DFT results

CsRb5OTe2 in Cm by PBEsol -> shear modulus (Hill average) 8.94 GPa, Young's modulus (Hill average) 22.49 GPa, highest zone-centre vibration of the computed cell 255.7 cm⁻¹, energy of mixing from Cs6OTe2 and Rb6OTe2 in the P-3m1 structure 2.859 meV/atom, Poisson's ratio (Hill average) 0.258, longitudinal speed of sound in a polycrystal 2.565 km/s
Al4BP5 in R3m by GFN1-xTB (tight binding) -> shear modulus (Hill average) 37.93 GPa, Young's modulus (Hill average) 98.47 GPa, elastic constant C11 131.2 GPa, elastic constant C12 61.81 GPa, elastic constant C13 44.91 GPa, elastic constant C33 165.9 GPa